Crystal & Symmetry & Case & Method & Result \\
\hline
YNbO$_{4}$ & Cmmm & - & MACE-MPA-0 (machine-learned potential) & lowest zone-center optical phonon frequency (negative if imaginary) -211.2 cm^-1 \\
PtAu3 & C2/m & - & r2SCAN & lowest zone-center optical phonon frequency (negative if imaginary) 61.67 cm^-1 \\
SiRu$_{2}$O$_{6}$ & P$\bar{3}$1m & - & SevenNet-l3i5 (machine-learned potential) & lowest zone-center optical phonon frequency (negative if imaginary) 156.5 cm^-1 \\
HfPd$_{2}$Ag & I4/mmm & - & PBEsol & lowest zone-center optical phonon frequency (negative if imaginary) 113.7 cm^-1 \\
RbKNaAs & P6$_{3}$mc & - & PET-OMAD-S (machine-learned potential) & lowest zone-center optical phonon frequency (negative if imaginary) 45.28 cm^-1 \\
LiNbO3-type ZnSnO$_{3}$ & - & - & r2SCAN & lowest zone-center optical phonon frequency (negative if imaginary) 109.9 cm^-1; mean phonon thermal conductivity κ$_{ph}$ at a temperature of 300 K 8.271 W/mK; basal-plane (⊥ c) lattice thermal conductivity at T = 300 K 7.936 W/mK; c-axis lattice thermal conductivity at 300 K 8.942 W/mK; Tr(κ$_{L}$)/3 at 300 K with zero isotopic mass variance 8.382 W/mK \\
RuNiCuAl$_{3}$ & P4mm & - & r2SCAN & lowest zone-center optical phonon frequency (negative if imaginary) 128.7 cm^-1 \\
ZnSiN$_{2}$ & R$\bar{3}$m & - & r2SCAN & lowest zone-center optical phonon frequency (negative if imaginary) 104.3 cm^-1; mean phonon thermal conductivity κ$_{ph}$ at a temperature of 300 K 13.78 W/mK; basal-plane (⊥ c) lattice thermal conductivity at T = 300 K 17.35 W/mK; Tr(κ$_{L}$)/3 at 300 K with zero isotopic mass variance 14.13 W/mK \\
TiW$_{3}$ & Immm & - & PBEsol & lowest zone-center optical phonon frequency (negative if imaginary) 144.5 cm^-1 \\
RbHS & Cmcm & ε$_{biax}$ = -1% in the (001) plane & r2SCAN & lowest zone-center optical phonon frequency (negative if imaginary) 49.25 cm^-1; average electronic part of the relative permittivity 2.722; n$_{∞}$ (orientational average) 1.650 \\
ordered Mg$_{0.8}$Zn$_{0.2}$S & R3m & - & PET-MAD-S 1.6 (machine-learned potential) & lowest zone-center optical phonon frequency (negative if imaginary) 48.04 cm^-1 \\
Ti$_{3}$Te$_{2}$Se & R32 & - & HISS & lowest zone-center optical phonon frequency (negative if imaginary) 108.2 cm^-1 \\